First-principles data

IrAl5 (space group R-3c) (+1.6% biaxial strain in the (0001) plane) was studied in PET-OMat-S (machine-learned potential), where its volume equals 15.4 Å³ per atom. Within PBEsol, InAlN2 (space group P3m1) is found to have a volume of 13.0 Å³ per atom.